First-principles data

Q: What does r2SCAN meta-GGA give for interstitial F in amorphous In2O3 (charge -1, as a fluoride ion, with F bonded to In at 2.23 Å, In at 2.40 Å, In at 2.41 Å, In at 2.58 Å) (remark: a learned potential made the glass)?
A: The ω_max of the defect (harmonic, host fixed) is 307 cm^-1 and the q_Bader of that F is -0.82 e.

Task: estimate the HSE06 ΔSCF result for an O atom (bonded to 3 Al at 1.78 to 1.89 Å; 2.9 Å from the defect's centre; 5.3 Å into the amorphous Al2O3 from the interface) at an O vacancy with added Cl (charge +1; 5.2 Å into the amorphous Al2O3 from the interface) in a stack of all-amorphous Al₂O₃-on-InGaZnO₄ stack (remark: atoms' shifts narrowly missed their lab check; one small model of the interface).
Answer: change in the same atom's O 1s binding energy on introducing the defect 0.73 eV

Task: estimate the rev-vdW-DF2 result for the band of the antisymmetric Ge-H stretch of GeH3 bonded to Ge (2 modes per cell) at the reacting site after the step GeH4(g) → GeH3* + H* (at the two atoms of one dimer (bare Ge and bare Ge)) on Si (001) (2×1 phase, H-capped elsewhere) (2.4 nm² cell) (remark: the product may have lower forms).
Answer: avg. bond length (stretching bonds) 1.541 angstrom

Task: estimate the r²SCAN+rVV10 result for the band of the bend of OH bonded to Si (one mode per cell) at the reacting site before the step Hf-O-H* + SiCl4 → Hf-O-SiCl3* + HCl (earlier: HfCl4 binds at O-H and loses Cl as HCl, then H2O replaces the grafted group's Cl with OH, releasing HCl (three times)) on SiO₂(101) (α-cristobalite, 4.9 single silanols/nm²) (1.6 nm² cell) (remark: such values missed their lab check in r2SCAN+rVV10).
Answer: harmonic frequency ω 1087 cm^-1 and ν̃_harm with H replaced by ²H 808 cm^-1

Task: estimate the DD-PBE0 on HSE06 geometries result for the point defect Ga(N) in wurtzite gallium nitride (charge 0, spin 1, about C3v symmetry, nucleus: Ga with 4 Ga at 2.22 to 2.31 Å, part of the defect and with the most spin).
Answer: ⁶⁹Ga quadrupole coupling constant -85.2 MHz and atomic spin population (Voronoi partitioning) 0.676 electrons

Q: What does HSE06 ΔSCF on r²SCAN+rVV10 geometries give for a Cl atom (in Cl3Ge; bonded to Ge, and to Al of the surface) of reacted GeCl4 (split into Cl3Ge (on Al and O) and Cl (on Al)) on clean (0001)-oriented α-Al₂O₃ surface (coverage 0.73 per nm²) (remark: its lab check passed, but had no case like this; other products may be lower)?
A: The Cl 2p3/2 binding energy (referenced to the vacuum level of the adsorbate-free surface, calibrated to one measured line) is 205.75 eV.

Task: estimate the PBEsol on rescaled r²SCAN geometries result for a freestanding [110]-oriented nanowire, 1.47 nm in diameter, of Al (aluminum) (Fm3̄m) (30 atoms per repeat, 300 K, current along the wire) (remark: not checked against measurements).
Answer: ballistic conductance 22.1 G₀, specific ballistic conductance Gb/A 1.00 ×10¹⁵ S/m², ballistic G/A as a fraction of the bulk value 0.687 and relative conductivity σ/σ_bulk (constant-τ approximation, same τ for both) 0.561

Q: What does PBEsol (partly with r²SCAN force constants) + T-matrix and Boltzmann transport give for Nb on Si's site in zinc-blende GeSi (F-43m) (ordered model, charge -1, 2 unpaired electrons, no free-carrier scattering, 1e20 defects/cm³) (remark: the same calculation in r2SCAN missed its lab check on dopants that give free carriers; leaves out scattering by the defect's spin or reorientation; from a small supercell, whose images affect the defect strongly; the real, disordered material conducts heat much less well)?
A: The relative decrease in lattice thermal conductivity κL at 300 K is 66 % and the 300 K thermal resistivity rise due to defects is 18 m K/kW.

Task: estimate the r2SCAN meta-GGA result for tetragonal (P42/nmc) ZrO₂ doped with 6.25 at.% Si (cation basis) (clamped to the polar phase's (001) plane at +1% biaxial strain, in its own lowest orientation, one quasi-random Zr30Si2O64 cell) (remark: the same calculation in r2SCAN+rVV10 missed its lab check; the tetragonal cell is distorted, and is tetragonal only on average).
Answer: energy difference with respect to the film in the monoclinic phase 15.2 meV per formula unit

Task: estimate the rev-vdW-DF2 result for Al(N(CH₃)₂)(CH₃)* → Al(N(CH₃)₂)* + CH₃* on the Al-terminated Al₃Ti(110) surface (remark: this method puts whole depositions too far uphill).
Answer: reaction energy with each species adsorbed separately 0.95 eV

Q: What does r²SCAN ΔSCF on HSE06 geometries give for an N atom (bonded to 2 Si at 1.64 to 1.68 Å with an angle of 130°; 0.2 Å into the amorphous Si3N4 from the interface) in a stack of Si(001) with an overlayer of Si₃N₄ (remark: atoms' shifts narrowly missed their lab check; one small model of the interface)?
A: The N 1s BE shift (reference: mean peak position inside the amorphous Si₃N₄ film) is -2.22 eV.

Q: What does LAK + Landauer transport give for O at 3.5 atoms per nm² sandwiched between hcp Ru(0001) leads (listed from the bottom up, close-packed rows parallel) (remark: the same calculation in r2SCAN missed its lab check on sharp joins of pure metals; an idealized interface)?
A: The Sharvin-corrected specific resistance is 0.195 fΩ m², the mean electron reflection probability is 25.0 % and the Landauer G/A is 1.281 ×10¹⁵ S/m².

Task: estimate the r²SCAN+rVV10 result for a short-circuited Ag(111)/wurtzite AlN(0001)/Ag(111) capacitor (8 cation planes thick, fcc Ag strained to fit the film, abrupt single-domain model) (remark: not checked against measurements; the electrode is strained by up to 5.3%; an electrode reconstructed).
Answer: out-of-plane electric field Ez inside the film (negative if antiparallel to P) -7.4 MV/cm

Q: What does a collision-limit estimate on ωB97M-V//PBE0-D3(BJ) give for the gas-phase reaction GaMe2(CF3) → GaMe(CF3) + Me (remark: not checked against measurements)?
A: The log10 of an upper bound on the high-pressure rate constant in s⁻¹ at 200 °C is -18.0, the log10 of an upper bound on the high-pressure rate constant in s⁻¹ at 300 °C is -11.8 and the log10 of an upper bound on the high-pressure rate constant in s⁻¹ at 400 °C is -7.4.

Q: What does RPBE//rev-vdW-DF2 give for the reaction CH3* → CH2* + H* on Rh(111) precovered with 7.9 CH3 per nm² (1.01 nm² cell) (remark: not checked against measurements; the layer rearranges into a higher form than its reference, and a lower one may exist; the search may have missed a lower arrangement of the layer)?
A: The reaction energy with each species adsorbed separately is 0.21 eV.

Q: What does r²SCAN-D4//ωB97X-D3(BJ) give for gaseous CBr3 (name: tribromomethyl radical) (remark: not checked against measurements)?
A: The VIE is 8.07 eV, the VEA is 0.81 eV, the EA_adiab is 2.27 eV and the VDE of the anion is 3.14 eV.

Q: What does HSE06 (partly with r²SCAN force constants) + T-matrix and Boltzmann transport give for the point defect As(O) in bromellite (beryllium oxide) (charge -1, no free-carrier scattering, 1e20 defects/cm³, averaged over directions) (remark: the same calculation in r2SCAN missed its lab check on dopants that give free carriers; the defect's scattering is probably a little low; the change in the bonds probably reaches beyond the atoms calculated)?
A: The relative decrease in lattice thermal conductivity κL at 300 K is 63 % and the 300 K thermal resistivity rise due to defects is 4.5 m K/kW.

Q: What does transition-state theory on rev-vdW-DF2//r²SCAN+rVV10 give for HfCl4 adsorbed on a full inhibitor layer of (dimethylamino)trimethylsilane (bound by SiMe3(NMe2) + H* → SiC3H9* + C2H7N; 2.5 per nm²) on amorphous HfO₂ surface with an OH density of 6.7 nm⁻² (1.19 nm² cell, gas at 10 Pa) (remark: not checked against measurements; one patch of a glass that a learned potential made; with estimated vibrations)?
A: The log10 θ_mol,eq (fractional, non-reactive) at 250 °C is -7.2.

Task: estimate the detailed balance with unit sticking on RPBE//rev-vdW-DF2 result for CoCl2 adsorbed on Co/Si-terminated CoSi2(110) (remark: the same calculation in rev-vdW-DF2 missed its lab check on binding energies).
Answer: desorption rate constant at 200 °C, log10(k/s⁻¹) -5.7, desorption rate constant at 300 °C, log10(k/s⁻¹) -1.6 and desorption rate constant at 400 °C, log10(k/s⁻¹) 1.2

Task: estimate the harmonic transition-state theory on optB88-vdW//rev-vdW-DF2 result for the reaction Ir(EtCp)(cod)* → Ir(cyclo[C(CHCH3)CHCHCHCH])(cod)* + H* on Si-terminated IrSi(011) (axes b < a < c) (cod: 1,5-cyclooctadiene) (remark: the same calculation in rev-vdW-DF2 missed its lab check on barriers; the barrier may be too low, as DFT didn't follow the whole path; the barrier may be far too high, as the path may not begin at the reactant's lowest pose).
Answer: log10(kf/s⁻¹) at 200 °C 3.1, log10(kf/s⁻¹) at 300 °C 4.8, log10(kf/s⁻¹) at 400 °C 6.0, log10 of the site-normalized backward rate constant in s⁻¹ at unit coverages, 300 °C -3.9 and common logarithm of the reaction probability per molecule striking the surface from the gas at 300 °C -1.3

Task: estimate the one-shot HSE06 on r²SCAN+rVV10 orbitals and geometries result for a slab model of the monoclinic Hf₀.₅Zr₀.₅O₂ (111) surface (P21/c, free-standing, 5 cation layers) (Hf and Zr in alternate planes, at -3% biaxial strain, bare) (remark: not checked against measurements; the k-mesh can miss a band edge).
Answer: E_vac − E_VBM at the surface with the higher E_vac 8.07 eV, IP (surface with the lower vacuum level) 8.03 eV, electron affinity of the surface with the higher vacuum level 2.26 eV, depth of the conduction band minimum below the lower of the two surface vacuum levels 2.22 eV and theoretical band gap Eg (counting any surface states) 5.81 eV

Task: estimate the scalar-relativistic r²SCAN result for a single gas-phase pair of neutral Sr and Pd atoms (lowest electronic state found, positive if the Pd end is positive).
Answer: electric dipole moment μ(r = 0.3 Å) 2.13 D, electric dipole moment μ(r = 0.35 Å) 1.49 D, electric dipole moment μ(r = 0.4 Å) -0.05 D, electric dipole moment μ(r = 0.45 Å) -1.47 D, electric dipole moment μ(r = 0.5 Å) -2.79 D and electric dipole moment μ(r = 0.6 Å) -3.65 D

Task: estimate the rev-vdW-DF2 result for the CHOH adsorbate on the Al/Ir-terminated IrAl(110) facet.
Answer: sum of net atomic Bader charges over the adsorbate 0.00 e, work function change upon adsorption at one adsorbate per 1.02 nm² -0.20 eV and upper end of the adsorbate's harmonic vibrational spectrum 3063 cm^-1

Q: What does rev-vdW-DF2//r²SCAN+rVV10 give for the reaction N (adatom) + P (top layer) → N (top layer) + P (adatom) (an adatom's exchange into the top layer) on GaP(110) surface without adsorbates (1.25 nm² cell) (remark: not checked against measurements)?
A: The activation barrier relative to an intermediate is 1.16 eV and the activation energy of the reverse reaction starting from an intermediate is 1.02 eV.

Q: What does scalar-relativistic ωB97M-V give for a single gas-phase pair of neutral H and He atoms (lowest electronic state found, head-on collision, by centre-of-mass energy) (remark: not checked against measurements; a point of its curve is missing)?
A: The distance of closest approach r0 at E = 30 eV is 0.2839 angstrom.

Q: What does HISS give for V(O)-V(In) in InGaZnO₄ (IGZO) (P2/m) (with its cations ordered, on the In site with 6 O neighbours at a mean 2.19 Å and the O site with 3 In + 1 Zn neighbours at a mean 2.12 Å, net spin 1 μB at charge +2 and 2 μB at charge +1, in a metastable form at charge +2) (remark: may be a broken-symmetry spin state; one charge is never the lowest (negative U))?
A: The configuration coordinate displacement ΔQ for the +2/+1 transition is 3.09 amu^½ Å and the largest single-atom relaxation between charge states +2 and +1 is 0.15 angstrom.

Q: What does BEEF-vdW on rescaled rev-vdW-DF2 geometries give for substitutional I at a top-layer Si site of Ni/Si-terminated NiSi(111) (axes b < a < c, I relaxes off the site) (remark: the same calculation in rev-vdW-DF2 missed its lab check on pure metals)?
A: The E_f(I_Si) vs. HI(g) − 0.5 H₂(g) and solid Si is -0.43 eV and the energy of segregation from the corresponding site 4.9 Å deep to this site (negative if favorable) is -3.93 eV.

Q: What does ωB97M-V//ωB97X-D3(BJ) give for gaseous SiH3(NHtBu) (name: (tert-butylamino)silane)?
A: The energy change on structural relaxation of the cation after vertical ionization is -0.44 eV.

Q: What does PBEsol + non-self-consistent spin-orbit coupling on rescaled r²SCAN geometries give for a free-standing 2.41 nm thick (0001) film of WC (P-6m2) (17 atomic layers, both faces W-terminated, 300 K, current along [1-100]) (remark: not checked against measurements)?
A: The ballistic conductance per unit width at E − EF = -0.2 eV is 12.9 G₀/nm, the ballistic conductance per unit width at E − EF = -0.1 eV is 11.2 G₀/nm, the ballistic conductance per unit width at E − EF = +0.1 eV is 9.94 G₀/nm and the ballistic conductance per unit width at E − EF = +0.2 eV is 9.00 G₀/nm.

Task: estimate the ωB97M-V/SMD//B3LYP-D4 result for Ge–O bond cleavage in Ge(OH)F₂-OGe(OH)₃ (a cluster model of GeO₂) by H₂O₂ in aqueous solution with the reagent's O–O bond left intact (3 further explicit waters, etchant at 1 mol/L, associative path) (remark: this method missed its lab check).
Answer: free energy of the pre-reaction complex with respect to the isolated reactants at 25 °C 13.8 kJ/mol, G(TS1) − G(separated reactants) for Ge–O formation at 25 °C 21.3 kJ/mol, free energy of intermediate 1 (adduct) at 25 °C with respect to the separated reactants -1.2 kJ/mol, Gibbs free energy of TS2 (Ge–O bond formation) relative to the separated reactants at 25 °C 22.1 kJ/mol, Gibbs free energy of the second intermediate (adduct) relative to the separated reactants at 25 °C 11.0 kJ/mol and Gibbs free energy of TS3 (H transfer) relative to the separated reactants at 25 °C 19.2 kJ/mol

Task: estimate the HSE06-D3(BJ)//r²SCAN+rVV10 result for the reaction N-H* + Ru(EtCp)2 → N-Ru(EtCp)* + EtCpH (Ru(EtCp)2 = bis(ethylcyclopentadienyl)ruthenium) at a full inhibitor layer of HCOOH (bound by HCOOH + NH2* → CHO2* + NH3; 4.3 per nm²), less one molecule per cell, on amorphous Si₃N₄ with surface densities of 4.3 NH₂ and 4.3 NH per nm² (1.16 nm² cell) (remark: not checked against measurements; an unconfirmed saddle; crowded by its periodic images; its edge-sharing tetrahedra may be unusually reactive; one patch of a glass that a learned potential made; the slab has a lower form).
Answer: barrier height measured from the adsorbed state 3.10 eV

Q: What does B2GP-PLYP-D3(BJ)//ωB97X-D3(BJ) give for the gas-phase dissociative electron attachment e⁻ + TiF3(NMe2) → TiF2(NMe2) + F⁻ (remark: not checked against measurements)?
A: The thermodynamic threshold (T = 0 K) is 2.54 eV.